When the SiF3-OB(OH)2 + H3O⁺ acid hydrolysis reaction in water (Si-O cleavage, borosilicate glass cluster model) (microsolvated by 3 extra waters, 1 mol/L etchant, associative route) is calculated with ωB97M-V/SMD//B3LYP-D4 (remark: this method missed its lab check; probably too high, as the hydronium must stay beside the bond), the Gibbs energy barrier at 25 °C (largest rise from the reactants or any minimum reached first) is 58.0 kJ/mol, the log10 of the Eyring rate per bond in s⁻¹ (25 °C, 1 mol/L of etchant) is 2.6 and the log10 of the second-order Eyring rate constant per bond in L mol⁻¹ s⁻¹ (25 °C, dilute limit) is 2.6.
We ran HSE on hafnium substituting for aluminum near the interface of amorphous HfO2 on amorphous Al2O3 (at a depth of 2.1 Å in amorphous Al2O3 from interface 1, 5-fold coordinated by O) (remark: one site in one model) and found that its net spin moment (charge state +1) is 0.00 μB, its length of the Hf atom's shortest bond, to O (charge state +1) is 1.970 Å and its intrinsic atomic orbital (IAO) charge of the Hf atom (charge state +1) is 1.66 e.
When the B_{Si}–Si_{N} pair in beta-Si3N4 (No. 176) (N sublattice position coordinated by 3 Si atoms, mean separation 1.74 Å, total spin magnetization 1 μB (charge state -1), 0 μB (charge state -2), metastable state of the -1 defect) is calculated with HSE (remark: one charge is never the lowest (negative U); the same atoms are lower as another defect; such energies were too low in their lab check), the vertical emission energy if radiative (electron capture at charge -1) is 1.28 eV, the vertical photoionization energy (electron release from charge -2) is 3.20 eV, the vertical emission energy if radiative (hole capture at charge -2) is 2.56 eV and the vertical photoionization energy (hole release from charge -1) is 4.48 eV.
When the gas-phase transition structure for abstraction by Cl from B(CH3)3, forming B(CH2)(CH3)2 and HCl (reaction path with 2S+1 = 2) is calculated with ωB97X-D3(BJ), the magnitude of the imaginary frequency is 814 cm-1, the C-Cl distance (additional bond between the two reactants) is 2.84 Å, the C-Cl Mayer bond order (additional bond between the two reactants) is 0.14, the total Hirshfeld charge on the first reactant's atoms is 0.17 e and the net spin population on the first reactant's atoms is 0.56.